DFT results

Mn3FeB4(001) surface in Pm, Mn termination above B, B and Fe
functional: r2SCAN
vacuum work function: 3.5 eV

Mg6Se5S in C2/m, V_S
functional: r2SCAN with HSE06 band edges
remark: further charges may be stable
photoluminescence linewidth at 300 K for recombination of a valence-band hole with the defect in charge state +1: 0.51 eV

YbSn3(100) surface in Pm-3m, a half layer of Sn termination above YbSn
functional: r2SCAN
vertical relaxation of surface tin (negative towards the centre of the slab): -0.18 angstrom

CoSi2 in Fm-3m, H migration by the interstitial mechanism, fluorite-type
functional: r2SCAN
ΔE_m for 3D migration: 0.20 eV

PbTaS2(10-11) surface in P63/mmc, a half layer of Pb termination above S
functional: r2SCAN
half the trace of the surface stress tensor (tensile positive): 0.3 N/m

Pt2Sn3 in P63/mmc, dilute Cu solute
functional: r2SCAN
remark: it replaces Pt; with a chemical potential of -1.17 eV for the replaced atom
heat of solution with respect to the pure elemental solute: 0.22 eV

Be2SeS in I-42d, V_Se
functional: r2SCAN with HSE06 band edges
remark: further charges may be stable
unpaired electron count at charge +2: 0.00
unpaired electron count at charge +1: 1
unpaired electron count at charge 0: 0.00

zinc-blende SiGe, As_Si-V_Si, an ordered alloy
functional: r2SCAN
remark: As_Si–v_Si(+1) can rearrange into a lower defect; As_Si–v_Si(0) can rearrange into a lower defect
ε(+/0) − E_v: 0.00 eV

potassium germyl (KGeH3) in P21/m, V_Ge, in equilibrium with the phases into which the crystal would decompose
functional: r2SCAN with HSE06 band edges
ΔE_f(q = +2) with the Fermi energy at the VBM: -1.50 eV
ΔE_f(q = +1) with the Fermi energy at the VBM: -0.07 eV
ΔE_f(q = 0) with the Fermi energy at the VBM: 0.78 eV
ΔE_f(q = -2) with the Fermi energy at the VBM: 7.05 eV

C11H10Cl2CuIN2S2(1-10) surface in P-1, H termination above HI, from the bulk band edges
functional: r2SCAN+rVV10
EA: 2.6 eV

polar orthorhombic hafnia, Ag diffusing interstitially, singly positive
functional: r2SCAN
remark: this method missed its lab check
E_m along [0 0 1]: 1.23 eV

gallium(III) nitride (GaN), As_N-Mg_Ga
functional: r2SCAN
remark: As_N–Mg_Ga can rearrange into a lower defect
metastable ε(2+/+) − E_v: -0.29 eV
metastable ε(+/0) − E_v: 0.10 eV

beta-silicon nitride, O_N-V_N
functional: PBE0
remark: O_N–v_N(+4) may not be converged; at or just beyond a band edge in HSE06
ε(4+/2+) − E_v: 0.30 eV
E_c − ε(4+/2+): 6.23 eV

ZrO1.25S0.75 in P21/c, configurationally random alloy
functional: r2SCAN
remark: The cell didn't keep the structure that is given, since its atoms moved up to 1.4 Å from their sites, so its values are those of a distorted form
alloy mixing energy E_mix: 177.1 meV per atom
solid-solution interaction parameter W: 1.134 eV per shared site
mass density: 4.75 g/cc
departure of the cell volume from Vegard's law (positive if larger): 6.9 %

BaMn4O8(110) surface in I4/m, a half layer of O termination above a half layer of Ba, a half layer of O and Mn
functional: r2SCAN
vacuum work function: 4.3 eV

niobium iron antimonide (NbFeSb) in F-43m, (111) surface, Nb termination above Fe
functional: r2SCAN
vacuum work function: 3.4 eV

Ba2SrAs4 in Fdd2, C_As, site 16b at 0.08 0 0.01
functional: r2SCAN+rVV10 with HSE06 band edges
photoluminescence linewidth at 300 K for recombination of a valence-band hole with the defect in charge state -1: 0.33 eV

Zn4B6O13 in I-43m, Si_B
functional: r2SCAN with HSE06 band edges
unpaired electron count at charge +1: 0.00
unpaired electron count at charge 0: 1
unpaired electron count at charge -1: 0.00

CuAl3As2Se2 in P-4m2, Al_Cu, in the growth that favours it most
functional: r2SCAN with HSE06 band edges
remark: further charges may be stable
ΔE_f(q = +2) with the Fermi energy at the VBM: -0.63 eV
ΔE_f(q = +1) with the Fermi energy at the VBM: 1.26 eV
ΔE_f(q = 0) with the Fermi energy at the VBM: 2.42 eV

Ba9In4(110) surface in I4/m, Ba termination above In
functional: r2SCAN
vacuum work function: 2.3 eV

yttrium(III) carbonate (Y2(CO3)3) in I213, Co_Y
functional: HSE06
remark: further charges may be stable
ε(2+/+) − E_v: 0.52 eV
E_c − ε(2+/+): 7.21 eV
ε(+/0) − E_v: 1.32 eV
E_c − ε(+/0): 6.41 eV
ε(0/-) − E_v: 1.92 eV
E_c − ε(0/-): 5.81 eV

Sr3HgBr8 in R-3m
functional: HSE06
theoretical bandgap in the monolayer limit: 3.35 eV

SbO(AsO4) in P212121, O_i
functional: r2SCAN with HSE06 band edges
remark: further charges may be stable
photoluminescence linewidth at 300 K for recombination of a valence-band hole with the defect in charge state +1: 0.81 eV

LiZn(CO3)(OH) in Pmn21, N_O, site 2a at 0 0.15 0.2
functional: r2SCAN with HSE06 band edges
remark: further charges may be stable
zero-phonon line (ZPL) for electron capture at q = 0: 3.01 eV
relaxation energy E_rel (electron capture, initial charge 0): 1.16 eV
average phonon energy for electron capture in charge state 0: 107 meV
S (Huang–Rhys, lower bound) for e⁻ capture at q = 0: 10.9
classical ΔE_b for nonradiative electron capture at charge 0: 0.74 eV
luminescence band maximum for radiative capture of an electron by the defect with charge 0: 1.85 eV